{"compound": "Pt1 Sb2 Zr6", "space_group": "P-62m", "method": "PBEsol+DMFT at 600 K with a fixed double counting, paramagnetic", "gap in the paramagnetic DMFT spectral function [eV]": 0.0, "ratio of the DMFT effective mass to the band mass": 1.00, "electronic specific heat coefficient γ per formula unit from dynamical mean-field theory [mJ/(mol K²)]": 15.5, "DMFT instantaneous local magnetic moment [Bohr magnetons]": 1.039, "long-time local moment from DMFT [Bohr magnetons]": 0.00}
{"compound": "Ti5Si2C3", "space_group": "R-3m", "method": "r²SCAN+DMFT at 600 K with a fixed double counting, paramagnetic", "gap in the paramagnetic DMFT spectral function [eV]": 0.0, "ratio of the DMFT effective mass to the band mass": 1.10, "electronic specific heat coefficient γ per formula unit from dynamical mean-field theory [mJ/(mol K²)]": 6.4, "maximum DMFT instantaneous local moment √⟨m_z²⟩ [Bohr magnetons]": 1.55, "largest long-lived local moment of the paramagnet along a single axis from dynamical mean-field theory [Bohr magnetons]": 0.09}
{"compound": "ThFe4B", "space_group": "P6/mmm", "system": "double counting: fixed, kelvin: 600", "method": "r²SCAN+DMFT at 600 K with a fixed double counting, paramagnetic", "gap in the paramagnetic DMFT spectral function [eV]": 0.0, "largest long-lived local moment of the paramagnet along a single axis from dynamical mean-field theory [Bohr magnetons]": 1.56, "maximum DMFT instantaneous local moment √⟨m_z²⟩ [Bohr magnetons]": 2.24}
{"compound": "C2 Nb2 Ti1", "space_group": "C2/c", "method": "PBEsol+DMFT at 600 K with a fixed double counting, paramagnetic", "gap in the paramagnetic DMFT spectral function [eV]": 0.0, "ratio of the DMFT effective mass to the band mass": 1.12, "electronic specific heat coefficient γ per formula unit from dynamical mean-field theory [mJ/(mol K²)]": 9.8, "DMFT instantaneous local magnetic moment [Bohr magnetons]": 1.698, "long-time local moment from DMFT [Bohr magnetons]": 0.10}
{"compound": "Fe2 Mn13", "space_group": "P-1", "method": "PBEsol+DMFT at 600 K with a fixed double counting, paramagnetic", "gap in the paramagnetic DMFT spectral function [eV]": 0.0, "maximum DMFT instantaneous local moment √⟨m_z²⟩ [Bohr magnetons]": 3.57, "largest long-lived local moment of the paramagnet along a single axis from dynamical mean-field theory [Bohr magnetons]": 3.35}
{"compound": "Al3 Fe4 Mn1", "space_group": "P4/mmm", "method": "r²SCAN+DMFT at 600 K with a fixed double counting, paramagnetic", "gap in the paramagnetic DMFT spectral function [eV]": 0.0, "maximum DMFT instantaneous local moment √⟨m_z²⟩ [Bohr magnetons]": 2.92, "long-time local moment from DMFT [Bohr magnetons]": 2.20}
{"compound": "Co1 Ga1 Mg1", "space_group": "Imma", "system": "double counting: fixed, bands: pbesol, kelvin: 600", "method": "PBEsol+DMFT at 600 K with a fixed double counting, paramagnetic", "gap in the paramagnetic DMFT spectral function [eV]": 0.0, "ratio of the DMFT effective mass to the band mass": 1.90, "electronic specific heat coefficient γ per formula unit from dynamical mean-field theory [mJ/(mol K²)]": 15.5, "largest long-lived local moment of the paramagnet along a single axis from dynamical mean-field theory [Bohr magnetons]": 0.48, "maximum DMFT instantaneous local moment √⟨m_z²⟩ [Bohr magnetons]": 1.42}
{"compound": "Au2 Pd1 Ti1", "space_group": "Pmmn", "method": "r²SCAN+DMFT at 600 K with a fixed double counting, paramagnetic", "gap in the paramagnetic DMFT spectral function [eV]": 0.0, "ratio of the DMFT effective mass to the band mass": 1.26, "electronic specific heat coefficient γ per formula unit from dynamical mean-field theory [mJ/(mol K²)]": 6.4, "DMFT instantaneous local magnetic moment [Bohr magnetons]": 1.627, "long-time local moment from DMFT [Bohr magnetons]": 0.26}